Computed values

CuCl2(001), reaction Cu(PF3)* + PF3(g) → Cu(PF3)2* at a top Cu atom (originally bonded to 4 Cl), 1.67 nm² cell | r2SCAN+rVV10 (remark: not checked against measurements; a lower magnetic state may exist; a state may be metastable; an electron also moves, which the equation doesn't show; another spin state is close in energy; its electronic state is in doubt) | reaction energy of the ligand's uptake -0.01 eV
amorphous In-Ga-Zn oxide (In:Ga:Zn = 3:2:1), In atom (with a share of the trapped electrons; neighbours O at 2.08, 2.13, 2.16 and 2.19 Å; nearest metal In at 2.90 Å; 4.51 Å from the defect) at interstitial H (charge -1; as a hydroxyl; nearest metals Ga at 2.4 Å, In at 2.5 Å, In at 2.8 Å, In at 3.0 Å and In at 3.6 Å) | HSE06 on r2SCAN geometries (remark: such values missed their lab check, which had only other elements; a learned potential made the glass; it may ionize in a larger cell; metals trap two of the electrons, and in HSE06 such forms are almost never as stable as charge +1) | quadrupole coupling C_Q of ¹¹⁵In 122 MHz | field-gradient asymmetry η 0.47
the reaction Cu(P(CH3)3)(acac)(g) + Al(CH3)3(g) → Cu(s) + Al(acac)(CH3)2(g) + P(CH3)3(g) + CH3(g), acac: acetylacetonate | r2SCAN+rVV10//rev-vdW-DF2 (remark: this method missed its lab check, putting depositions too far uphill) | electronic reaction energy -0.86 eV | reaction free energy with each gas at 1 bar (200 °C) -1.46 eV | reaction free energy with each gas at 1 bar (300 °C) -1.56 eV | reaction free energy with each gas at 1 bar (400 °C) -1.66 eV
4H-carborundum, titanium–nitrogen complex (Ti_Si–N_C), 4H polytype, C(h) and Si(k) sites, q = 0, S = 1/2, symmetry ~Cs | HSE06 | net spin on all the C atoms 0.04 electrons | net spin on all the N atoms 0.03 electrons | net spin on all the Si atoms 0.08 electrons | net spin on all the Ti atoms 0.85 electrons
OH* on CH2CHCH2-precovered Ir(211), 1.8 CH2CHCH2 nm⁻², supercell area of 1.09 nm² | RPBE//rev-vdW-DF2 (remark: the same calculation in rev-vdW-DF2 missed its lab check on clean surfaces) | formation energy (against H2O(g) and H2(g)) -0.14 eV | change in adsorption energy from the clean surface (positive if weaker) 0.15 eV
m-hafnium(IV) oxide, fluorine–barium complex (F_i–Ba_Hf), charge 0, spin 1/2, about C1 symmetry, nucleus: F with 3 Hf at 2.17 to 2.66 Å, 2 O at 2.27 to 2.37 Å and 1 Ba at 2.40 Å, part of the defect, 3.02 Å from the atom with the most spin | HSE06 (remark: a lower, rearranged state exists; in a test radical the isotropic part was over 25% off the all-electron value) | principal ¹⁹F hyperfine value (smallest in size) 1.79 MHz | principal ¹⁹F hyperfine value (middle in size) -3.54 MHz | principal ¹⁹F hyperfine value (largest in size) -5.55 MHz | core-polarization part of the isotropic ¹⁹F hyperfine coupling -0.53 MHz
AlGa3P4 [P-43m, #215], lithium-on-aluminum substitution, atomically ordered alloy | DD-RSH-CAM | distance from the Li atom to its nearest neighbour, Ga (charge +4) 2.47 Å | displacement of the Li atom from the lattice site (charge +4) 2.42 Å | distance from the Li atom to its nearest neighbour, P (charge 0) 2.33 Å | displacement of the Li atom from the lattice site (charge 0) 0.06 Å | distance from the Li atom to its nearest neighbour, P (charge -1) 2.34 Å | displacement of the Li atom from the lattice site (charge -1) 0.02 Å
MoN (molybdenum mononitride) [Pnma, #62], argon interstitial, lowest-energy site, Ar kicks out N and occupies its site, Ar coordinated by 6 Mo and 9 N, host N displaced off-lattice | r2SCAN (remark: rough, from a coarse k-mesh) | relaxation volume 22.0 Å³